r²SCAN gives Cr2Al3Co3O12 (R3) a crystal density of 5.24 g/cm^3, an energy relative to competing phases of 30 meV atom⁻¹ and a cohesive energy E_c of 5.62 eV atom⁻¹.

r2SCAN+U predicts that CrTlF3 (C2221) has a magnetic moment of 0.00 μB/atom.

r2SCAN+U predicts that Mg4Ni3O5(OH)2F2 (P3m1) has a maximum local magnetic moment of 1.68 μ_B, a μ_0M_s of 0.00 T and a spin polarization ratio at the Fermi energy (absolute value) of 34 %.

HSE06 gives ThPbCl3F3 (P-6) a calculated minimum direct band gap of 5.56 eV, a crystal density of 5.78 g/cm^3 and an energy relative to competing phases of 74 meV atom⁻¹.

r²SCAN gives InPtSc2 (P4/mmm) a crystal density of 8.23 g/cm^3, a cohesive energy E_c of 4.96 eV atom⁻¹ and a D(E_F) of 0.694 per eV per atom.

r2SCAN+U+rVV10 predicts that Pb2FeWO6 (Pnma) has an enthalpy of formation of -1.78 eV atom⁻¹.

r²SCAN gives Pt3CdO6 (Cmmm) a magnetic moment of 0.00 μB/atom.

r²SCAN gives Fe3Se4 (I-42m) a maximum local magnetic moment of 3.49 μ_B. In experiments on Fe3Se4 (monoclinic, pseudo NiAs type, C2/m), the ordered moment is 2.27 μB (powder, for Fe, 4.2 K, Fe(2) site, 4(i), neutron diffraction).